r²SCAN gives SrPd2Ga5 (space group Immm) a density of states within about 0.4 eV of the Fermi energy of 0.296 states/eV per atom.
MS-B86bl gives a nanosheet of FePd2O6 a density of states within about 0.4 eV of the Fermi energy of 0.306 states/eV per atom, a spin polarisation near the Fermi level of -96.99 % and a largest single-site spin moment (m_max) of 1.789 Bohr magnetons.
r²SCAN predicts that MgCuS2 (space group P3m1) has a computed band-gap energy of 0.0 eV.
r²SCAN predicts that the (10-11) Ca4Pt3 surface (space group R-3m) (4.1 Å film) has an E_surf of 0.8 J m-2.
r²SCAN predicts that the (100) ordered PbS0.75Se0.25 surface (space group Pmmn) (4.2 Å film) has an ionization potential of 4.9 eV.
HSE gives Sc2IrPt (space group P4/mmm) a Fermi-surface average of v_F of 7.686 10⁵ m/s.
vdW-DF predicts that a neutral platinum monovacancy (V_Pt) (site 2 of 7) in Rh3Pt13 (space group Amm2) (32-atom cell, Rh-rich) (remark: doubtful: it includes the strain energy of another functional's geometry) has a formation energy of 0.3 eV.
SevenNet-0 (machine-learned potential) gives a neutral germanium monovacancy (V_Ge) (next to 3 Ge and 1 Sn) in ordered Sn0.4Ge0.6 (space group Cm) (30-atom cell, Sn-rich) (remark: doubtful: a label or description may not fit the structure that was computed) a formation energy of 0.5 eV.
optPBE-vdW gives Sc7Co2Se2 (space group Imm2) a density of states within about 0.4 eV of the Fermi energy of 0.894 states/eV per atom.
r²SCAN+rVV10 predicts that phosphorus replacing sulfur (P_S) (2-fold site) in PdGeS2Se (space group C2/m) (1 in 12) has a total magnetic moment per cell of 1 Bohr magnetons and a largest single-site spin moment (m_max) of 0.449 Bohr magnetons.
GGA-PBEsol gives SrLa3Au4 (space group P4/mmm) a density of states within about 0.4 eV of the Fermi energy of 0.803 states/eV per atom.
LDA gives indium replacing vanadium (In_V) in 1T-VS2 (1 in 9) a density of states within about 0.4 eV of the Fermi energy of 0.725 states/eV per atom, a total magnetic moment per cell of 0.000 Bohr magnetons and a largest single-site spin moment (m_max) of 0.000 Bohr magnetons.
r²SCANh gives ordered Sn1.5Ge0.5O3 (space group R3) a computed band-gap energy of 3.5 eV.
LDA predicts that the (110) surface of GdP (space group Fm-3m) (10.0 Å film) (remark: doubtful: it includes the strain energy of another functional's geometry) has an E_surf of 1.7 J m-2.
MACE-MPA-0 (machine-learned potential) predicts that Cs4Pd2TeSe3 (space group Pm) has a Debye temperature derived from elastic moduli of 143.6 K.
HSE gives the (11-20) Sr3Bi2 surface (space group P-3m1) (11.2 Å film) an electron affinity (EA) of 2.9 eV.
r²SCAN predicts that Pt5TlP (space group P4/mmm) has a density of states within about 0.4 eV of the Fermi energy of 0.235 states/eV per atom.
r²SCAN gives Mn7As3P (space group Amm2) a mean atomic volume of 14 Å³/atom.
r²SCAN predicts that BeH2 (space group I-42d) has a lattice parameter a of 4.002 angstrom and a c of 6.054 angstrom.
GGA-PBEsol gives MgCe6Sn (space group P4/mmm) a theoretical density of 7.937 g/cm3, an average nearest-neighbor distance of 3.299 angstrom, a lattice parameter a of 4.691 angstrom, a c of 9.355 angstrom and an average nearest-neighbor distance around Ce (CN = 12) of 3.314 angstrom.
HSE gives a neutral Sc vacancy in ScNiAlO4 (space group Imma) (28-atom cell) (remark: not the ground state) a computed widest gap in the density of states around E_F of 1.670 eV, a computed HOMO-LUMO energy gap ΔE_HL of 0.000 eV, a total magnetic moment per cell of 5 Bohr magnetons and a largest single-site spin moment (m_max) of 1.332 Bohr magnetons.
MACE-MPA-0 (machine-learned potential) gives La9Co2NiBi3 (space group P-3m1) an E_f of -0.5 eV/atom.
HSE gives the (100) surface of Cd5Se4Te (space group I-4) (4.9 Å film) an electron affinity (EA) of 3.8 eV.
r²SCAN+rVV10 predicts that aluminum replacing silicon (Al_Si) (site 2 of 2) in Mg3Y2Si3N8 (space group Pm) (1 in 6) (remark: doubtful: it includes the strain energy of another functional's geometry) has an energy of substitution of 1.3 eV.
HSE gives a neutral oxygen interstitial defect (O_i) in Sc2GeSb2Te7 (space group P-3m1) (36-atom cell) a computed widest gap in the density of states around E_F of 0.571 eV and a computed HOMO-LUMO energy gap ΔE_HL of 0.571 eV.
LDA gives rock-salt InSe (space group Fm-3m) a density of states within about 0.2 eV of the Fermi energy of 0.504 states/eV per atom and a Fermi-surface average of v_F of 8.402 10⁵ m/s.
LDA gives antimony replacing aluminum (Sb_Al) in Rh2O3(II)-type Al2O3 (1 in 16) (remark: doubtful: it includes the strain energy of another functional's geometry) an energy of substitution of 7.2 eV.
optPBE-vdW gives the (010) SrNi2Ga2 surface (space group Fddd) (7.8 Å film) (remark: doubtful: it includes the strain energy of another functional's geometry) an E_surf of 1.1 J m-2.
HSE predicts that a (001) film of YAuSi (about 12 Å thick (on the ordered crystal's own axes)) has a work function φ of 3.1 eV.
r²SCAN predicts that a neutral chromium self-interstitial (Cr_i) in AgCrTiS4 (space group P2/m) (28-atom cell) has a largest host-atom relaxation distance of 0.130 angstrom.
LDA predicts that the (110) ScTiCo2 surface (space group Fm-3m) (8.5 Å film) has a computed band-gap energy of 0.0 eV.
r²SCAN predicts that the (11-20) PdAuNiSn2 surface (space group P3m1) (8.7 Å film) has a work function φ of 4.6 eV.